crystal  case  functional  remark  result
non-crystalline In–Ga–Zn oxide with [In]:[Ga]:[Zn] = 2:1:1  In atom (bonded to 6 O; 3.03 Å from the defect) at interstitial H (charge +1; as a hydroxyl; nearest metals Zn at 2.3 Å, Ga at 2.4 Å, Zn at 2.9 Å, Zn at 3.0 Å and In at 3.0 Å)  r2SCAN  such values missed their lab check, which had only other elements; a learned potential made the glass; the structure isn't a minimum in HSE06  quadrupole coupling C_Q of ¹¹⁵In 147 MHz; field-gradient asymmetry η 0.71
amorphous indium gallium oxide with an atomic In:Ga ratio of 2:1  In atom (bonded to 5 O at 2.12 to 2.25 Å), quenched structure 1, no defects  r2SCAN  such values missed their lab check, which had only other elements; a learned potential made the glass; the sign means little, as η is near 1  quadrupole coupling C_Q of ¹¹⁵In -223 MHz; field-gradient asymmetry η 0.97
amorphous In-Ga-Zn oxide (In:Ga:Zn = 1:3:2)  In atom (bonded to 5 O; 3.19 Å from the defect) at interstitial H (charge -1; as a hydroxyl; nearest metals Ga at 2.4 Å, Zn at 2.7 Å, Ga at 2.9 Å, In at 3.1 Å and In at 3.2 Å)  LAK on r²SCAN geometries  such values missed their lab check, which had only other elements; a learned potential made the glass; metals trap two of the electrons, and in HSE06 such forms are almost never as stable as charge +1; includes a lasting rearrangement of the glass  quadrupole coupling C_Q of ¹¹⁵In -115 MHz
In2O3 in the amorphous state  In atom (bonded to 5 O at 2.08 to 2.21 Å) (the highest in coupling of 3 such), quenched structure 1, no defects  r²SCAN with semicore states  such values missed their lab check, which had only other elements; a learned potential made the glass  quadrupole coupling C_Q of ¹¹⁵In 193 MHz
amorphous indium gallium oxide with an atomic In:Ga ratio of 1:1  In atom (bonded to 6 O; 2.84 Å from the defect) at an O vacancy holding two H (charge 0; as two H on metals; the missing O was bonded to 1 In and 2 Ga; nearest metals Ga at 1.8 Å, In at 2.1 Å, Ga at 2.9 Å, Ga at 3.0 Å and Ga at 3.3 Å)  LAK on r²SCAN geometries  such values missed their lab check, which had only other elements; a learned potential made the glass; includes a lasting rearrangement of the glass  quadrupole coupling C_Q of ¹¹⁵In 308 MHz
amorphous indium zinc oxide with an atomic In:Zn ratio of 5:1  In atom (bonded to 6 O at 2.13 to 2.32 Å) (the lower in coupling of 2 such), quenched structure 1, no defects  HSE06 on r²SCAN geometries  such values missed their lab check, which had only other elements; a learned potential made the glass  quadrupole coupling C_Q of ¹¹⁵In -174 MHz
amorphous InGaZnO4  In atom (bonded to 6 O at 2.08 to 2.54 Å), defect-free, quenched sample 2  r2SCAN  such values missed their lab check, which had only other elements; a learned potential made the glass; the sign means little, as η is near 1  quadrupole coupling C_Q of ¹¹⁵In 117 MHz; field-gradient asymmetry η 0.94
amorphous In-Ga-Zn oxide (In:Ga:Zn = 10:1:1)  In atom (neighbours O at 2.04, 2.07, 2.10 and 2.31 Å; H at 1.89 Å; nearest metal In at 3.19 Å; 1.89 Å from the defect) at an O vacancy holding two H (charge 0; as two H on metals; the missing O was bonded to 2 In, 1 Ga and 1 Zn; nearest metals Ga at 2.2 Å, Zn at 2.2 Å, In at 2.2 Å, In at 2.3 Å and In at 3.6 Å)  HSE06 on r²SCAN geometries  such values missed their lab check, which had only other elements; a learned potential made the glass  quadrupole coupling C_Q of ¹¹⁵In 219 MHz; field-gradient asymmetry η 0.62
amorphous In-Ga-Zn oxide (In:Ga:Zn = 5:1:6)  In atom (neighbours O at 2.13, 2.19, 2.23, 2.26 and 2.32 Å; H at 1.87 Å; nearest metal In at 3.29 Å; 1.87 Å from the defect) at interstitial H (charge -1; as H on metal; nearest metals In at 1.9 Å, In at 1.9 Å, In at 2.8 Å, Zn at 3.0 Å and Zn at 3.2 Å)  HSE06 on r²SCAN geometries  such values missed their lab check, which had only other elements; a learned potential made the glass; usually not the lowest form at this charge; the sign means little, as η is near 1  quadrupole coupling C_Q of ¹¹⁵In 172 MHz; field-gradient asymmetry η 0.92
amorphous indium zinc oxide with an atomic In:Zn ratio of 1:1  In atom (bonded to 6 O at 2.07 to 2.31 Å) (the higher in coupling of 2 such), quenched structure 2, no defects  r²SCAN with semicore states  such values missed their lab check, which had only other elements; a learned potential made the glass  quadrupole coupling C_Q of ¹¹⁵In 200 MHz
non-crystalline In–Ga–Zn oxide with [In]:[Ga]:[Zn] = 4:2:3  In atom (bonded to 5 O; to 6 O without the defect; 2.79 Å from the defect) at interstitial H (charge +1; as a hydroxyl; nearest metals Ga at 2.4 Å, In at 2.7 Å, Ga at 2.8 Å, In at 2.8 Å and In at 2.8 Å)  HSE06 on r²SCAN geometries  such values missed their lab check, which had only other elements; a learned potential made the glass  quadrupole coupling C_Q of ¹¹⁵In -326 MHz
non-crystalline In–Ga–Zn oxide with [In]:[Ga]:[Zn] = 4:1:1  In atom (bonded to 6 O at 2.13 to 2.22 Å), quenched structure 2, no defects  r²SCAN with semicore states  such values missed their lab check, which had only other elements; a learned potential made the glass  quadrupole coupling C_Q of ¹¹⁵In 140 MHz
non-crystalline In–Ga–Zn oxide with [In]:[Ga]:[Zn] = 3:1:2  In atom (bonded to 6 O; 3.67 Å from the defect) at an O vacancy holding one H (charge -1; as H on metal; the missing O was bonded to 2 In, 1 Ga and 1 Zn; nearest metals Ga at 1.9 Å, Zn at 1.9 Å, In at 2.1 Å, In at 2.3 Å and In at 3.7 Å)  LAK on r²SCAN geometries  such values missed their lab check, which had only other elements; a learned potential made the glass; metals trap two of the electrons, and in HSE06 such forms are almost never as stable as charge +1  quadrupole coupling C_Q of ¹¹⁵In 125 MHz
amorphous indium gallium oxide with an atomic In:Ga ratio of 3:1  In atom (bonded to 7 O; to 6 O without the defect; 3.54 Å from the defect) at interstitial H (charge -1; as a hydroxyl; nearest metals In at 2.6 Å, In at 2.6 Å, In at 2.6 Å, In at 2.8 Å and In at 3.1 Å)  HSE06 on r²SCAN geometries  such values missed their lab check, which had only other elements; a learned potential made the glass; it may ionize in a larger cell; metals trap two of the electrons, and in HSE06 such forms are almost never as stable as charge +1; includes a lasting rearrangement of the glass  quadrupole coupling C_Q of ¹¹⁵In 165 MHz
non-crystalline In–Ga–Zn oxide with [In]:[Ga]:[Zn] = 3:1:1  In atom (with a share of the trapped electrons; neighbours O at 2.19, 2.20, 2.23 and 2.24 Å; nearest metal In at 2.99 Å; 1.92 Å from the defect) at an O vacancy holding one H (charge -1; as H on metal; the missing O was bonded to 3 In; nearest metals In at 1.8 Å, In at 1.9 Å, In at 2.1 Å, Ga at 3.5 Å and In at 3.7 Å)  LAK on r²SCAN geometries  such values missed their lab check, which had only other elements; a learned potential made the glass; it may ionize in a larger cell; metals trap two of the electrons, and in HSE06 such forms are almost never as stable as charge +1  quadrupole coupling C_Q of ¹¹⁵In 329 MHz; field-gradient asymmetry η 0.77
amorphous In-Ga-Zn oxide (In:Ga:Zn = 5:1:3)  In atom (bonded to 4 O; to 5 O without the defect; 3.86 Å from the defect) at an O vacancy holding one H (charge -1; as H on metal; the missing O was bonded to 3 In and 1 Zn; nearest metals In at 1.9 Å, Zn at 2.3 Å, In at 2.3 Å, In at 2.5 Å and In at 3.7 Å)  HSE06 on r²SCAN geometries  such values missed their lab check, which had only other elements; a learned potential made the glass; it may ionize in a larger cell; metals trap two of the electrons, and in HSE06 such forms are almost never as stable as charge +1  quadrupole coupling C_Q of ¹¹⁵In 301 MHz